1. Al2Ti in Fm-3m, No. 225, (111) facet, film thickness 14.2 Å: vdW-DF-cx (remark: doubtful: the cells may differ in a second way, such as a distortion that only some of them made, so their differences needn't come from the stated change) electronic density of states near the Fermi level (within about 0.2 eV) 1.119 states/eV per atom
2. hcp Cd, (10-11) facet, film thickness 9.5 Å: DFT-PBE (remark: doubtful: the cells may differ in a second way, such as a distortion that only some of them made, so their differences needn't come from the stated change) WF 4.06 eV [experiment: Cd (P63/mmc): work function 4.04 eV (approximate, photoelectric threshold)]
3. Ni2In3, (0001) film, about 10 Å thick: DFT-PBEsol electronic density of states near the Fermi level (within about 0.2 eV) 0.450 states/eV per atom
4. ordered AlP0.2As0.8 in R3m, No. 160, (11-20) facet, film thickness 6.0 Å: DFT-PBE calculated bandgap 0.35 eV
5. LiAsF6 in R-3, No. 148, Sn_As, 1 out of 4: DFT-PBEsol (remark: doubtful: two programs disagree under PBEsol) ΔE_sub 1.75 eV
6. ordered MgGe0.5Si0.5N2 in Pc, No. 7, neutral Va_Mg (site 2 of 2), relative to the pure elements, supercell of 32 atoms: MACE-MPA-0 (machine-learned potential) defect formation enthalpy ΔH_f 5.85 eV
7. LaIr2As2 in P4/nmm, No. 129, (110) facet, film thickness 4.3 Å: PET-OMAD-S (machine-learned potential) surface formation energy 0.95 J m⁻²
8. La2Sn2O7 pyrochlore: r2SCANh calculated widest gap in the density of states around E_F 4.342 eV, calculated ε(lowest unoccupied) − ε(highest occupied) 4.342 eV [experiment: optical gap 3.93 eV (cubic, hydrothermal powder, 13 nm crystallites, from absorption edge, UV-vis diffuse reflectance)]
9. ZrNbO4 in P-4m2, No. 115, neutral Nb_Zr, 24-atom supercell: AM05 (remark: doubtful) electronic density of states near the Fermi level (within about 0.4 eV) 0.635 states/eV per atom
10. ordered TiS0.5Se1.5 in P3m1, No. 156, As_Se (site 2 of 3), 1 out of 12: r2SCAN+D3(BJ) ΔE_sub 1.70 eV
11. Ge2BiSbTe5 in Cm, (010) surface, 6.2 Å film: DFT-PBEsol (remark: doubtful: it includes the strain energy of another functional's geometry) surface formation energy 0.21 J m⁻²
12. Sc2InN3 in P-3m1, No. 164, (10-10) facet, film thickness 8.4 Å: DFT-r2SCAN conduction band minimum below the vacuum level 3.32 eV
13. In2GaSe3, sheet: PBE+D3 (remark: doubtful) conduction band minimum below the vacuum level 4.20 eV
14. ordered In0.125Ga0.5Al0.375Sb0.75As0.25 in Pm, No. 6: PET-OMat-S (machine-learned potential) cell volume per atom 29.1 A^3/atom
15. ordered CaTe0.75Se0.25 in Pm-3m, No. 221, neutral Va_Se, relative to the pure elements, supercell of 32 atoms: DFT-PBEsol defect formation enthalpy ΔH_f 4.38 eV
16. TaWS2Se2 in P3m1, P substituting for S (next to 3 Ta), 1 in 8: PBE+D3(BJ) ΔE_sub 2.01 eV
17. GaAl5P2As4 in Cm, No. 8, neutral Va_Al (site 2 of 3), 36-atom supercell: DFT-r2SCAN (remark: doubtful: the moment doesn't fit the electron count, so bands are partly filled on this k-mesh) net μ_spin per cell 2.408 μB, max. atomic spin moment m_s 0.236 μB
18. ordered Al0.25Ga0.75P0.25As0.5Sb0.25 in Cm, No. 8: DFT-PBE polycrystalline P-wave velocity 4.941 km s⁻¹, S-wave velocity of the polycrystalline material 2.899 km s⁻¹, Debye characteristic temperature from elastic data 329.7 K
19. ScAlN2 in I41/amd, (001) surface, 6.3 Å film: DFT-PBEsol surface formation energy 1.53 J m⁻²
20. HfZr7N8 in C2/m, Nb substituting for Zr (site 2 of 4), 1 in 14: MACE-MPA-0 (machine-learned potential) ΔE_sub 1.48 eV
21. ordered Mg0.5Cd0.5S in R3m, No. 160: PBE0@PBE calculated widest gap in the density of states around E_F 3.613 eV, calculated ε(lowest unoccupied) − ε(highest occupied) 3.613 eV
22. Li3PO4 in P-43n, Pb substituting for Li, 1 in 12: DFT-PBEsol doped-site bond distance d_avg, averaged over the 4 nearest neighbours 2.519 Å, change in average atomic volume 9.752 %
23. wurtzite SiC, (10-10) facet, H-capped slab of thickness 10.7 Å: HSE06@PBE calculated bandgap 3.74 eV [experiment: bulk SiC (2H, P63mc): band gap 3.33 eV (indirect)]
24. L12 AgAu3, Cu_Ag, 1 out of 8: DFT-PBEsol ΔE_sub 0.15 eV